Relaxed structures from a DFT study of Tc on Ti's site in TiO2 (P42/mnm)

They can include metastable forms and reference structures, such as a clean host or a free molecule. Learned potentials proposed many of the starting structures, and made any amorphous part.

A periodic cell (O96TcTi47, charge +2, net moment 1 μB), relaxed in HSE06:
144
Lattice="0 9.1924 8.8595 9.1924 0 -8.8595 0 9.1924 -8.8595" pbc="T T T"
O 7.78 7.786 -14.789
Ti 9.173 9.172 -14.68
O 8.302 5.494 -13.29
Ti 6.888 7.007 -13.25
O 5.498 8.302 -13.287
O 8.3 10.078 -13.298
Ti 9.135 4.631 -11.806
O 7.792 7.797 -11.809
Ti 4.534 9.216 -11.811
O 6.003 10.601 -11.818
O 7.789 12.385 -11.813
O 8.306 5.495 -10.339
Ti 6.882 6.955 -10.311
O 5.498 8.304 -10.338
O 3.7 10.084 -10.337
O 8.31 10.089 -10.338
Ti 6.912 11.536 -10.337
O 5.483 12.892 -10.34
O 8.288 14.687 -10.33
O 7.781 3.202 -8.86
Ti 4.622 4.623 -8.86
O 6.003 6.001 -8.861
O 3.203 7.779 -8.861
O 7.787 7.785 -8.861
Ti 4.651 9.253 -8.858
O 6.004 10.601 -8.861
O 7.783 12.381 -8.859
O 7.851 17.041 -8.86
O 8.331 0.892 -7.441
Ti 6.886 2.381 -7.387
O 5.491 3.709 -7.386
O 3.711 5.491 -7.386
O 8.306 5.497 -7.384
Ti 2.383 6.892 -7.381
Ti 6.959 6.879 -7.411
O 0.894 8.328 -7.44
O 5.498 8.304 -7.382
O 3.699 10.083 -7.386
O 8.31 10.089 -7.382
Ti 2.271 11.393 -7.378
Ti 6.915 11.542 -7.383
O 5.483 12.893 -7.381
O 8.286 14.692 -7.389
Ti 6.752 15.96 -7.285
O 6.021 1.399 -5.919
O 3.182 3.188 -5.905
O 7.793 3.186 -5.915
Ti 4.655 4.656 -5.875
O 1.398 6.022 -5.919
O 6.007 5.999 -5.905
O 3.192 7.787 -5.914
O 7.799 7.79 -5.912
Ti 4.636 9.135 -5.91
O 1.396 10.578 -5.915
O 6.006 10.597 -5.901
O 3.184 12.369 -5.908
O 7.787 12.389 -5.909
Ti 4.515 13.705 -5.908
Ti 9.138 13.792 -5.903
O 5.981 15.179 -5.879
Ti 7.008 6.888 -4.472
Ti 6.833 2.242 -4.437
O 5.477 3.693 -4.435
O 3.697 5.477 -4.434
O 8.304 5.496 -4.435
Ti 2.244 6.835 -4.437
O 0.887 8.298 -4.437
O 5.496 8.3 -4.431
O 3.704 10.083 -4.424
O 8.3 10.077 -4.424
Ti 2.353 11.437 -4.4
Ti 6.839 11.433 -4.418
O 0.893 12.892 -4.427
O 5.479 12.887 -4.427
O 3.695 14.667 -4.426
Ti 2.245 16.022 -4.419
O 3.179 3.182 -2.953
Ti 4.515 4.512 -2.954
O 1.407 6.004 -2.96
O 5.989 5.979 -2.983
O 3.198 7.785 -2.953
Ti 4.598 9.135 -2.954
Ti 9.176 9.169 -3.042
O 1.407 10.592 -2.952
O 3.19 12.373 -2.957
Ti 4.658 13.845 -2.987
O 6 15.198 -2.957
O 7.788 7.778 -2.932
Ti 0.036 9.227 -2.898
O 6.024 10.588 -2.942
O 7.788 12.382 -2.947
Ti 0.007 13.728 -2.941
O 1.4 15.211 -2.943
O 3.188 16.983 -2.947
Ti 6.77 6.751 -1.578
Ti 2.204 2.267 -1.485
O 0.892 3.697 -1.476
O 3.703 5.481 -1.48
Ti 2.35 6.911 -1.472
O 0.898 8.308 -1.479
O 5.501 8.283 -1.473
O 3.715 10.091 -1.479
Ti 2.377 11.495 -1.481
Ti 6.889 11.574 -1.474
O 0.897 12.907 -1.477
O 5.492 12.903 -1.475
O 3.711 14.683 -1.475
Ti 2.381 16.078 -1.47
O 8.33 10.084 -1.42
O 0.894 17.521 -1.422
O 1.389 1.386 -0.001
O 3.183 3.182 -0.001
Ti 4.511 4.51 -0.001
Ti 0.064 4.645 0
O 1.41 6.002 -0.002
O 6.017 6.015 -0.001
O 3.19 7.781 -0.003
Tc 9.073 9.073 -0.001
Ti 4.666 9.237 0.012
Ti 0.068 9.257 -0.001
O 1.41 10.6 -0.001
O 6.008 10.598 -0.002
O 3.201 12.392 -0.001
Ti 0.047 13.858 -0.01
O 1.407 15.199 -0.001
O 0.894 3.698 1.475
O 3.702 5.481 1.478
Ti 2.347 6.91 1.482
O 0.899 8.308 1.477
O 5.497 8.287 1.467
O 3.717 10.088 1.475
Ti 2.303 11.569 1.478
O 0.901 12.905 1.476
Ti 0.036 9.228 2.894
Ti 4.537 9.2 2.943
O 1.402 10.598 2.95
Ti 0.027 4.533 2.954
O 1.411 6.001 2.956
O 3.195 7.787 2.951
O 0.888 8.298 4.436
O 3.702 10.083 4.425
Ti 2.247 11.544 4.396
O 0.892 12.895 4.421
O 1.388 10.586 5.913

A periodic cell (O96TcTi47, charge +1, net moment 2 μB), relaxed in HSE06:
144
Lattice="0 9.1924 8.8595 9.1924 0 -8.8595 0 9.1924 -8.8595" pbc="T T T"
O 7.795 7.792 -14.771
O 8.301 5.486 -13.288
Ti 6.872 6.911 -13.27
O 5.501 8.303 -13.289
O 8.299 10.092 -13.288
O 7.789 7.787 -11.813
Ti 4.644 9.172 -11.798
Ti 9.148 9.176 -11.774
O 5.999 10.602 -11.81
O 7.782 12.387 -11.814
O 8.292 5.481 -10.336
Ti 6.9 6.818 -10.336
O 5.483 8.297 -10.338
O 3.703 10.087 -10.337
O 8.298 10.078 -10.336
Ti 6.83 11.494 -10.341
O 5.489 12.901 -10.334
O 8.304 14.688 -10.336
O 7.787 3.189 -8.861
Ti 9.148 4.535 -8.857
O 5.997 5.996 -8.861
O 3.19 7.787 -8.86
O 7.785 7.784 -8.861
Ti 4.536 9.146 -8.861
Ti 9.14 9.139 -8.861
O 6.004 10.6 -8.857
O 7.787 12.385 -8.858
Ti 9.134 13.738 -8.87
Ti 6.868 2.275 -7.383
O 5.481 3.709 -7.382
O 3.697 5.485 -7.387
O 8.298 5.482 -7.384
Ti 2.298 6.812 -7.383
Ti 6.819 6.899 -7.385
O 0.859 8.299 -7.425
O 5.482 8.291 -7.385
O 3.698 10.091 -7.388
O 8.298 10.079 -7.383
Ti 6.866 11.451 -7.385
O 5.494 12.897 -7.384
O 8.3 14.687 -7.385
Ti 6.915 16.155 -7.361
O 8.294 0.928 -7.348
Ti 2.359 11.585 -7.343
O 5.993 1.414 -5.907
O 3.19 3.194 -5.906
O 7.78 3.204 -5.896
Ti 4.57 4.54 -5.895
Ti 9.172 4.643 -5.921
O 1.401 6.008 -5.914
O 6.003 6.006 -5.904
O 3.172 7.796 -5.916
O 7.788 7.788 -5.909
Ti 9.177 9.148 -5.949
Ti 0.002 9.249 -5.851
Ti 4.59 9.25 -5.895
O 1.413 10.588 -5.908
O 6 10.594 -5.913
O 3.192 12.388 -5.906
O 7.79 12.382 -5.904
Ti 4.677 13.794 -5.9
Ti 9.153 13.829 -5.903
O 6.006 15.199 -5.91
Ti 6.911 6.873 -4.452
Ti 6.927 2.375 -4.418
O 0.896 3.705 -4.43
O 5.486 3.713 -4.429
O 3.707 5.495 -4.429
O 8.304 5.5 -4.433
Ti 2.32 6.973 -4.445
O 0.89 8.306 -4.428
O 5.487 8.301 -4.433
O 3.706 10.088 -4.431
O 8.307 10.082 -4.433
Ti 2.267 11.468 -4.408
Ti 6.974 11.511 -4.413
O 0.895 12.888 -4.428
O 5.495 12.898 -4.433
O 3.714 14.678 -4.433
Ti 2.377 16.118 -4.44
O 3.197 3.191 -2.956
Ti 0.059 4.592 -2.964
Ti 4.603 4.676 -2.962
O 6.007 6.005 -2.951
O 3.191 7.789 -2.958
O 7.793 7.794 -2.95
Ti 4.639 9.153 -2.955
O 1.406 10.594 -2.954
O 3.195 12.381 -2.956
Ti 0.076 13.779 -2.95
Ti 4.541 13.762 -2.967
O 1.415 15.185 -2.955
O 6.007 15.194 -2.958
O 3.205 16.972 -2.965
O 1.403 5.999 -2.949
O 6.009 10.592 -2.947
O 7.797 12.363 -2.946
Ti 2.394 2.358 -1.519
O 0.9 3.698 -1.474
O 3.706 5.493 -1.477
Ti 2.26 6.866 -1.473
Ti 6.965 6.912 -1.501
O 0.888 8.297 -1.479
O 5.496 8.299 -1.477
O 3.7 10.083 -1.476
Ti 2.318 11.419 -1.464
Ti 6.812 11.492 -1.475
O 0.887 12.893 -1.479
O 5.486 12.889 -1.475
O 3.709 14.673 -1.48
Ti 2.276 16.06 -1.476
O 0.928 17.486 -1.514
O 8.3 10.05 -1.436
Tc 0.062 0.062 -0.002
O 1.372 1.37 -0.001
O 3.178 3.177 -0.001
Ti 4.677 4.676 -0.001
O 1.408 6.004 -0.005
O 6.009 6.008 -0.001
O 3.193 7.786 -0.004
O 7.808 7.806 -0.001
Ti 4.549 9.132 0.012
O 1.408 10.599 -0.001
O 6.001 10.603 0.005
O 3.192 12.383 -0.001
Ti 4.562 13.755 -0.001
O 1.411 15.193 -0.007
O 0.895 3.702 1.475
O 3.709 5.488 1.472
Ti 2.303 6.829 1.483
O 0.887 8.298 1.475
O 5.497 8.302 1.474
O 3.701 10.079 1.477
Ti 2.229 11.509 1.461
O 0.891 12.891 1.474
O 1.41 5.998 2.948
O 3.195 7.781 2.952
Ti 4.586 9.267 2.951
O 1.403 10.598 2.952
O 0.9 8.298 4.426
O 3.697 10.087 4.425
Ti 2.275 11.459 4.406
Ti 0.058 9.192 5.848
O 1.396 10.605 5.906

A periodic cell (O96TcTi47, charge +1, net moment 2 μB), relaxed in HSE06:
144
Lattice="0 9.1924 8.8595 9.1924 0 -8.8595 0 9.1924 -8.8595" pbc="T T T"
O 7.8 7.775 -14.771
Ti 9.117 9.196 -14.707
O 8.298 5.49 -13.286
Ti 6.954 6.865 -13.265
O 5.494 8.305 -13.292
O 8.292 10.087 -13.288
O 7.789 7.788 -11.814
Ti 4.649 9.208 -11.822
O 5.995 10.601 -11.813
O 7.777 12.383 -11.813
O 8.303 5.491 -10.336
Ti 6.886 6.951 -10.325
O 5.496 8.302 -10.341
O 3.695 10.082 -10.335
O 8.304 10.087 -10.337
Ti 6.9 11.561 -10.342
O 5.482 12.897 -10.334
O 8.296 14.683 -10.336
O 7.782 3.192 -8.857
Ti 4.649 4.629 -8.864
Ti 9.156 4.649 -8.866
O 5.998 6.002 -8.861
O 3.194 7.782 -8.868
O 7.781 7.786 -8.86
Ti 4.538 9.239 -8.863
O 5.998 10.597 -8.855
O 7.786 12.383 -8.862
Ti 4.521 13.707 -8.857
Ti 9.14 13.819 -8.86
Tc 9.137 18.319 -8.854
Ti 6.839 2.257 -7.39
O 5.483 3.708 -7.383
O 3.703 5.489 -7.385
O 8.299 5.491 -7.385
Ti 2.303 6.802 -7.397
Ti 6.916 6.945 -7.395
O 0.89 8.329 -7.43
O 5.49 8.297 -7.379
O 3.692 10.079 -7.389
O 8.303 10.084 -7.381
Ti 6.855 11.434 -7.388
Ti 2.234 11.474 -7.359
O 5.484 12.888 -7.385
O 8.29 14.681 -7.393
O 8.264 0.895 -7.345
Ti 6.81 16.022 -7.339
O 5.987 1.412 -5.901
O 3.19 3.186 -5.905
O 7.778 3.198 -5.898
Ti 9.172 4.534 -5.908
Ti 4.641 4.63 -5.891
O 1.397 6.02 -5.918
O 6 5.998 -5.903
O 3.185 7.792 -5.909
O 7.79 7.785 -5.908
Ti 4.601 9.142 -5.913
O 1.403 10.586 -5.91
O 6.003 10.594 -5.909
O 3.187 12.376 -5.912
O 7.79 12.382 -5.904
Ti 4.581 13.707 -5.901
Ti 9.188 13.716 -5.911
O 6 15.191 -5.904
Ti 2.27 6.948 -4.454
Ti 6.947 6.873 -4.452
Ti 2.336 16.083 -4.452
Ti 6.874 2.339 -4.421
O 0.895 3.707 -4.435
O 5.481 3.707 -4.427
O 3.7 5.486 -4.431
O 8.302 5.497 -4.43
O 0.889 8.304 -4.428
O 5.489 8.299 -4.434
O 3.705 10.087 -4.427
O 8.304 10.079 -4.435
Ti 2.333 11.434 -4.41
Ti 6.929 11.477 -4.422
O 0.887 12.891 -4.433
O 5.487 12.889 -4.433
O 3.709 14.673 -4.434
Ti 0.071 4.638 -2.955
Ti 4.508 4.585 -2.959
O 1.403 6.002 -2.956
O 6.001 5.998 -2.956
O 3.189 7.787 -2.954
O 7.78 7.797 -2.953
Ti 9.178 9.125 -3.002
Ti 4.664 9.213 -2.953
O 1.404 10.596 -2.954
O 3.191 12.379 -2.957
O 7.789 12.373 -2.952
Ti 0.082 13.818 -2.961
Ti 4.612 13.832 -2.965
O 1.414 15.18 -2.963
O 6.003 15.191 -2.957
O 3.199 16.97 -2.959
O 3.185 3.188 -2.949
Ti 0.006 9.229 -2.904
O 6.018 10.585 -2.948
Ti 2.228 2.277 -1.498
O 0.891 3.698 -1.478
O 3.699 5.489 -1.477
Ti 6.811 6.821 -1.514
Ti 2.345 6.944 -1.486
O 0.895 8.306 -1.478
O 5.492 8.294 -1.475
O 3.712 10.091 -1.476
Ti 2.312 11.548 -1.478
Ti 6.915 11.572 -1.472
O 0.9 12.898 -1.48
O 5.496 12.898 -1.476
O 3.713 14.675 -1.481
Ti 2.341 16.118 -1.483
O 0.9 17.458 -1.513
O 8.332 10.084 -1.441
O 1.379 1.388 -0.002
O 3.181 3.184 0.001
O 1.403 5.999 0.001
O 6.012 6.015 -0.001
O 3.19 7.788 -0.007
O 7.817 7.825 -0.003
Ti 0.066 9.249 0.006
Ti 4.558 9.218 -0.012
O 1.406 10.6 -0.002
O 6.003 10.597 0.001
O 3.193 12.388 -0.001
O 1.407 15.192 0.001
O 0.886 3.691 1.481
O 3.701 5.479 1.474
Ti 2.283 6.817 1.475
O 0.892 8.303 1.474
O 5.487 8.292 1.481
O 3.704 10.088 1.472
Ti 2.342 11.538 1.479
O 0.896 12.898 1.48
Ti 0.042 9.212 2.921
Ti 4.61 9.151 2.945
O 1.413 5.999 2.95
O 3.195 7.783 2.955
O 1.407 10.593 2.953
O 0.896 8.294 4.428
O 3.696 10.083 4.433
Ti 2.329 11.443 4.416
O 1.398 10.597 5.908

A periodic cell (O96TcTi47, net moment 3 μB), relaxed in HSE06:
144
Lattice="0 9.1924 8.8595 9.1924 0 -8.8595 0 9.1924 -8.8595" pbc="T T T"
O 7.783 7.781 -14.766
O 8.299 5.491 -13.291
Ti 6.937 6.853 -13.279
O 5.489 8.301 -13.291
O 8.299 10.084 -13.278
O 7.789 7.786 -11.814
Ti 4.65 9.187 -11.813
Ti 9.137 9.167 -11.804
O 5.999 10.597 -11.815
O 7.783 12.382 -11.811
O 8.298 5.488 -10.333
Ti 6.838 6.852 -10.33
O 5.488 8.298 -10.338
O 3.705 10.086 -10.336
O 8.298 10.085 -10.336
Ti 6.95 11.532 -10.345
O 5.488 12.895 -10.335
O 8.3 14.681 -10.337
O 7.789 3.185 -8.863
Ti 9.173 4.646 -8.859
O 5.997 6.001 -8.864
O 3.183 7.791 -8.862
O 7.786 7.788 -8.857
Ti 4.575 9.244 -8.859
O 5.999 10.595 -8.855
O 3.192 12.386 -8.856
O 7.789 12.386 -8.865
Ti 4.62 13.761 -8.859
Ti 9.15 13.822 -8.864
Ti 6.844 2.258 -7.39
O 5.487 3.706 -7.385
O 3.704 5.488 -7.383
O 8.298 5.487 -7.387
Ti 2.247 6.854 -7.39
Ti 6.919 6.956 -7.379
O 5.488 8.297 -7.382
O 3.704 10.085 -7.384
O 8.3 10.086 -7.386
Ti 6.872 11.43 -7.38
Ti 2.33 11.56 -7.386
O 5.49 12.897 -7.386
O 8.299 14.68 -7.385
Ti 6.919 16.139 -7.364
O 8.282 0.906 -7.337
O 0.905 8.283 -7.337
O 5.995 1.411 -5.902
O 3.19 3.189 -5.909
O 7.784 3.197 -5.9
Ti 9.153 4.527 -5.907
Ti 4.626 4.655 -5.912
O 1.409 5.996 -5.901
O 5.999 5.999 -5.906
O 3.197 7.784 -5.899
O 7.785 7.784 -5.91
Ti 4.556 9.123 -5.908
Ti 0.031 9.246 -5.879
O 1.407 10.599 -5.901
O 6.005 10.602 -5.91
O 3.192 12.383 -5.905
O 7.789 12.385 -5.908
Ti 9.179 13.731 -5.91
Ti 4.634 13.823 -5.904
O 6.001 15.19 -5.904
Ti 2.348 2.264 -4.44
Ti 6.852 2.315 -4.425
O 5.488 3.703 -4.43
O 3.704 5.487 -4.429
O 8.3 5.491 -4.431
Ti 2.268 6.898 -4.424
Ti 6.935 6.872 -4.427
O 0.893 8.297 -4.42
O 5.489 8.302 -4.43
O 3.701 10.084 -4.431
O 8.301 10.086 -4.443
Ti 2.328 11.458 -4.433
Ti 6.871 11.499 -4.439
O 0.89 12.894 -4.431
O 5.489 12.895 -4.433
O 3.705 14.68 -4.433
O 3.195 3.192 -2.958
Ti 0.053 4.592 -2.954
Ti 4.552 4.582 -2.954
O 1.404 5.999 -2.955
O 6.001 5.999 -2.956
O 3.189 7.784 -2.951
O 7.786 7.785 -2.962
Ti 4.661 9.216 -2.957
Ti 9.145 9.166 -2.981
O 1.408 10.599 -2.951
O 5.995 10.601 -2.964
O 3.193 12.385 -2.957
O 7.783 12.39 -2.959
Ti 0.065 13.812 -2.957
O 1.408 15.187 -2.965
O 6.004 15.194 -2.953
O 3.198 16.975 -2.96
Ti 4.541 13.76 -2.948
Ti 2.252 2.266 -1.498
O 0.894 3.704 -1.482
O 3.703 5.488 -1.48
Ti 2.357 6.934 -1.484
Ti 6.827 6.857 -1.473
O 0.893 8.298 -1.473
O 5.489 8.299 -1.483
O 3.705 10.087 -1.475
O 8.286 10.102 -1.526
Ti 2.236 11.457 -1.48
Ti 6.94 11.549 -1.475
O 0.895 12.897 -1.48
O 5.487 12.897 -1.477
O 3.704 14.68 -1.48
Ti 2.345 16.143 -1.474
O 0.909 17.479 -1.525
O 1.412 1.414 -0.003
O 1.405 5.997 0.004
O 5.998 6.001 -0.006
O 3.195 7.788 -0.006
O 7.778 7.781 0
Ti 0.021 9.163 0
Ti 4.557 9.226 -0.004
O 1.404 10.599 -0.005
O 6.006 10.595 0.001
O 3.191 12.387 0.002
Ti 4.598 13.78 0
O 1.401 15.201 0.001
O 0.893 3.703 1.48
O 3.704 5.489 1.477
Ti 2.28 6.829 1.479
O 0.894 8.3 1.471
O 5.489 8.299 1.48
O 3.704 10.086 1.472
Ti 2.328 11.55 1.47
O 0.895 12.896 1.477
O 1.411 6.004 2.95
Ti 4.582 9.136 2.949
Ti 0.046 9.237 2.944
O 3.195 7.787 2.952
O 1.407 10.596 2.951
Ti 2.287 6.892 4.421
O 0.895 8.298 4.417
O 3.701 10.085 4.429
O 0.891 12.895 4.43
O 1.411 10.601 5.905
Tc 0.001 9.191 8.858

A periodic cell (O96TcTi47, charge -1, net moment 2 μB), relaxed in HSE06:
144
Lattice="0 9.1924 8.8595 9.1924 0 -8.8595 0 9.1924 -8.8595" pbc="T T T"
Ti 9.183 9.19 -14.894
O 7.786 7.787 -14.776
O 8.308 5.501 -13.297
Ti 6.937 6.901 -13.297
O 5.501 8.311 -13.296
O 8.296 10.099 -13.281
Ti 9.188 9.267 -11.868
Ti 9.149 4.531 -11.831
O 7.79 7.789 -11.816
Ti 4.564 9.129 -11.83
O 6.001 10.606 -11.813
O 7.788 12.392 -11.815
Ti 6.876 11.423 -10.367
O 8.3 5.495 -10.339
Ti 6.923 6.954 -10.327
O 5.494 8.301 -10.343
O 3.704 10.082 -10.339
O 8.3 10.091 -10.346
O 5.491 12.899 -10.336
O 8.305 14.682 -10.337
O 7.779 3.21 -8.863
Ti 4.613 4.596 -8.855
Ti 9.169 4.64 -8.877
O 6.003 6.006 -8.861
O 3.207 7.779 -8.863
O 7.787 7.79 -8.868
Ti 4.579 9.237 -8.879
O 6.001 10.594 -8.869
O 7.796 12.389 -8.859
Ti 4.64 13.754 -8.861
Ti 9.141 13.787 -8.867
Ti 6.921 2.376 -7.416
O 5.482 3.714 -7.387
O 3.713 5.483 -7.383
O 8.303 5.495 -7.389
Ti 2.377 6.92 -7.41
Ti 6.848 6.877 -7.372
O 5.495 8.3 -7.384
O 3.708 10.083 -7.388
O 8.3 10.089 -7.389
Ti 2.266 11.487 -7.376
Ti 6.987 11.467 -7.388
O 5.49 12.898 -7.392
O 8.308 14.683 -7.387
Ti 6.842 16.072 -7.373
O 8.236 0.954 -7.317
O 0.952 8.238 -7.314
O 5.979 1.423 -5.895
O 3.19 3.192 -5.906
O 7.776 3.219 -5.901
Ti 4.536 4.558 -5.873
O 1.42 5.981 -5.894
O 6.011 6.009 -5.906
O 3.216 7.778 -5.899
O 7.792 7.787 -5.908
Ti 9.181 9.133 -5.866
Ti 4.637 9.203 -5.922
O 1.409 10.601 -5.923
O 6.001 10.595 -5.914
O 3.196 12.383 -5.909
O 7.785 12.379 -5.915
Ti 4.605 13.738 -5.897
O 6.007 15.197 -5.91
Ti 6.952 11.456 -4.46
Ti 6.902 2.333 -4.436
O 5.489 3.707 -4.433
O 3.71 5.485 -4.428
O 8.307 5.498 -4.429
Ti 6.921 6.848 -4.425
Ti 2.253 6.965 -4.433
O 0.901 8.299 -4.424
O 5.497 8.306 -4.428
O 3.699 10.083 -4.439
O 8.296 10.09 -4.447
Ti 2.339 11.46 -4.419
O 0.89 12.892 -4.438
O 5.487 12.902 -4.44
O 3.711 14.679 -4.44
O 3.191 3.191 -2.959
O 1.41 6.007 -2.953
O 6.005 6.002 -2.961
O 3.196 7.792 -2.955
Ti 4.606 9.146 -2.967
O 1.409 10.599 -2.961
O 5.978 10.61 -2.968
O 3.189 12.378 -2.96
O 7.774 12.408 -2.974
Ti 0.021 13.751 -2.964
Ti 4.639 13.856 -2.982
O 1.42 15.168 -2.968
O 6.006 15.199 -2.964
O 3.218 16.967 -2.975
Ti 4.583 4.641 -2.942
O 7.79 7.786 -2.945
O 8.243 10.155 -1.551
O 0.962 17.436 -1.552
Ti 2.318 2.354 -1.473
O 0.889 3.705 -1.484
O 3.705 5.491 -1.483
Ti 2.241 6.86 -1.503
Ti 6.917 6.917 -1.473
O 0.9 8.298 -1.471
O 5.489 8.304 -1.482
O 3.702 10.088 -1.476
Ti 2.341 11.534 -1.476
Ti 6.8 11.463 -1.487
O 0.896 12.894 -1.481
O 5.484 12.909 -1.482
O 3.716 14.678 -1.486
Ti 2.268 16.002 -1.477
Tc 0.003 0.003 -0.006
O 1.418 1.422 -0.002
O 3.195 3.196 -0.007
O 1.406 5.997 -0.008
O 6.002 6.002 -0.001
O 3.201 7.792 0.002
O 7.777 7.779 -0.009
Ti 0.056 9.157 0
Ti 4.543 9.193 -0.011
O 1.408 10.602 0
O 5.991 10.614 -0.005
O 3.193 12.388 -0.007
O 1.421 15.185 -0.004
O 0.892 3.706 1.475
O 3.705 5.493 1.469
Ti 2.383 6.879 1.474
O 0.893 8.301 1.469
O 5.494 8.307 1.476
O 3.703 10.088 1.473
Ti 2.251 11.475 1.481
O 0.897 12.895 1.476
Ti 0.046 4.613 2.939
O 1.409 5.995 2.946
O 3.193 7.779 2.945
Ti 4.668 9.258 2.941
O 1.409 10.599 2.949
Ti 0.072 13.845 2.941
Ti 2.297 6.932 4.404
O 0.904 8.291 4.413
O 3.696 10.08 4.429
Ti 2.289 11.445 4.447
O 0.886 12.889 4.431
O 1.41 10.601 5.908
Ti 0.003 9.201 6.032

A periodic cell (O96TcTi47, charge -2, net moment 3 μB), relaxed in HSE06:
144
Lattice="0 9.1924 8.8595 9.1924 0 -8.8595 0 9.1924 -8.8595" pbc="T T T"
Ti 9.182 9.188 -14.895
O 7.789 7.792 -14.746
O 8.305 5.491 -13.291
O 5.496 8.313 -13.288
O 8.294 10.104 -13.27
Ti 9.174 9.237 -11.885
Ti 9.14 4.536 -11.824
O 7.79 7.793 -11.802
Ti 4.641 9.227 -11.823
O 5.993 10.601 -11.804
O 7.776 12.389 -11.81
Ti 6.948 11.47 -10.362
O 8.303 5.493 -10.333
Ti 6.938 6.95 -10.342
O 5.493 8.307 -10.335
O 3.702 10.082 -10.333
O 8.297 10.099 -10.339
O 5.488 12.9 -10.334
O 8.316 14.674 -10.333
O 7.775 3.21 -8.859
Ti 9.171 4.601 -8.871
Ti 4.666 4.663 -8.866
O 5.996 5.997 -8.864
O 3.203 7.775 -8.859
O 7.782 7.785 -8.864
Ti 4.594 9.206 -8.863
O 1.423 10.62 -8.853
O 5.995 10.594 -8.859
O 3.191 12.382 -8.853
O 7.787 12.388 -8.859
Ti 4.63 13.762 -8.883
Ti 9.159 13.76 -8.875
Tc 0.007 9.202 -8.829
O 5.961 15.154 -8.784
O 7.806 16.999 -8.777
Ti 6.873 2.344 -7.423
O 5.479 3.709 -7.382
O 3.707 5.482 -7.382
O 8.305 5.495 -7.385
Ti 2.285 6.816 -7.407
O 5.489 8.302 -7.384
O 3.702 10.077 -7.38
O 8.295 10.093 -7.393
Ti 6.909 11.409 -7.386
Ti 2.299 11.515 -7.384
O 5.479 12.877 -7.372
O 8.305 14.671 -7.379
Ti 6.881 16.085 -7.448
O 8.237 0.976 -7.299
Ti 6.927 6.94 -7.348
O 0.974 8.242 -7.298
O 5.979 1.419 -5.894
O 3.182 3.185 -5.906
O 7.77 3.225 -5.893
Ti 4.632 4.644 -5.878
O 1.413 5.98 -5.894
O 5.997 5.999 -5.926
O 3.217 7.77 -5.885
O 7.795 7.795 -5.927
Ti 4.535 9.128 -5.911
O 1.406 10.601 -5.909
O 6.008 10.594 -5.909
O 3.191 12.381 -5.897
O 7.786 12.386 -5.909
Ti 4.636 13.741 -5.907
Ti 9.156 13.762 -5.917
O 5.996 15.186 -5.875
Ti 6.927 11.407 -4.455
Ti 6.897 16.088 -4.483
Ti 6.925 2.364 -4.443
O 5.481 3.696 -4.439
O 3.688 5.475 -4.435
O 8.314 5.496 -4.427
Ti 2.227 6.905 -4.433
Ti 6.904 6.889 -4.354
O 0.899 8.291 -4.411
O 5.489 8.308 -4.423
O 3.693 10.077 -4.432
O 8.3 10.101 -4.446
Ti 2.29 11.466 -4.434
O 0.889 12.892 -4.433
O 5.48 12.894 -4.429
O 3.704 14.683 -4.426
O 3.185 3.187 -2.955
O 5.967 5.97 -3.027
O 7.822 7.821 -3.02
Ti 4.569 9.145 -2.96
O 1.403 10.595 -2.953
O 5.983 10.608 -2.964
O 3.184 12.377 -2.953
O 7.774 12.404 -2.961
Ti 0.079 13.849 -2.957
Ti 4.635 13.846 -2.987
O 1.417 15.177 -2.962
O 3.213 16.969 -2.96
Ti 4.564 4.626 -2.941
O 1.407 6.001 -2.946
O 3.195 7.785 -2.948
O 5.999 15.192 -2.949
Ti 9.181 9.189 -2.828
Ti 2.303 2.307 -1.485
O 0.885 3.702 -1.475
O 3.704 5.484 -1.474
Ti 2.224 6.904 -1.488
Ti 6.892 6.893 -1.467
O 0.901 8.292 -1.466
O 5.477 8.313 -1.475
O 3.697 10.088 -1.474
O 8.24 10.142 -1.534
Ti 2.347 11.53 -1.49
Ti 6.818 11.478 -1.494
O 0.897 12.893 -1.475
O 5.481 12.9 -1.476
O 3.706 14.677 -1.478
Ti 2.35 16.099 -1.474
O 0.947 17.436 -1.534
O 1.405 5.996 0.001
O 3.198 7.786 0.004
Ti 0.086 9.228 0.017
Ti 4.545 9.162 -0.006
O 1.402 10.594 0
O 5.992 10.613 0.001
O 3.185 12.38 0
O 1.415 15.184 0.002
O 0.889 3.706 1.481
O 3.685 5.482 1.489
Ti 2.355 6.832 1.482
O 0.897 8.307 1.474
O 5.482 8.311 1.48
O 3.702 10.09 1.477
Ti 2.329 11.542 1.483
O 0.894 12.893 1.478
O 3.198 7.778 2.949
Ti 4.654 9.256 2.94
Ti 0.02 4.622 2.952
O 1.405 6 2.953
Ti 0.053 9.161 2.996
O 1.405 10.598 2.954
Ti 2.346 6.947 4.41
O 0.921 8.303 4.412
O 3.697 10.082 4.435
Ti 2.287 11.473 4.427
O 0.883 12.885 4.436
O 1.407 10.6 5.916
